Q: What does ωB97M-V//ωB97X-D3(BJ) give for removal of one neutral hydrogen atom from gaseous SiH2F⁻ to leave SiHF⁻ (remark: not checked against measurements)?
A: The D(0 K) is 3.24 eV.

Q: What does ωB97M-V//ωB97X-D3(BJ) give for the gas-phase dissociation AuMe(NH3)⁺ → Au(NH3) + CH3⁺ (remark: not checked against measurements)?
A: The D(0 K) is 4.82 eV.

Task: estimate the ωB97M-V//ωB97X-D3(BJ) result for CFCl2I⁺ → F⁺ + CCl2I in the gas phase (remark: not checked against measurements).
Answer: D(0 K) 12.01 eV

Task: estimate the ωB97M-V//ωB97X-D3(BJ) result for the gas-phase dissociation AlCl2(OSiMe3)⁺ → AlCl2 + OSiMe3⁺ (rearranged) (remark: not checked against measurements).
Answer: D(0 K) 2.34 eV

Task: estimate the ωB97M-V//ωB97X-D3(BJ) result for the gas-phase dissociation CuCl(PMe3)⁻ → CuCl⁻ + PMe3 (remark: not checked against measurements; the ion is at best metastable; a dipole-bound anion wouldn't show in this basis).
Answer: D(0 K) 0.33 eV

Task: estimate the ωB97M-V//ωB97X-D3(BJ) result for the gas-phase dissociation GaMe2(OSiH3)⁻ → GaMe2⁻ + SiH3O (remark: not checked against measurements).
Answer: D(0 K) 4.15 eV

Task: estimate the ωB97M-V//ωB97X-D3(BJ) result for the gas-phase dissociation TaOCl⁺ → TaO⁺ + Cl (remark: not checked against measurements).
Answer: D(0 K) 4.41 eV

Q: What does ωB97M-V//ωB97X-D3(BJ) give for the unimolecular decomposition of the free HfOCl2 cation to O + HfCl2⁺ (remark: not checked against measurements)?
A: The D(0 K) is 4.46 eV.

Q: What does ωB97M-V//ωB97X-D3(BJ) give for the gas-phase dissociation C5F12⁺ → n-C3F7 + C2F5⁺ (parent molecule: perfluoropentane) (remark: not checked against measurements)?
A: The D(0 K) is 1.03 eV.

Q: What does ωB97M-V//ωB97X-D3(BJ) give for the gas-phase dissociation BEt2Cl⁻ → BEtCl + C2H5⁻ (remark: not checked against measurements; the ion is at best metastable)?
A: The D(0 K) is 4.22 eV.

Task: estimate the ωB97M-V//ωB97X-D3(BJ) result for the gas-phase dissociation Ni(CO)2(py)⁺ → Ni(CO)2 + pyridine⁺ (py: pyridine) (remark: not checked against measurements; the double hybrid and the other functionals disagree).
Answer: D(0 K) 4.07 eV

Task: estimate the ωB97M-V//ωB97X-D3(BJ) result for the gas-phase dissociation FeBr⁺ → Fe + Br⁺ (remark: not checked against measurements; includes a large, rough spin-orbit shift).
Answer: D(0 K) 6.66 eV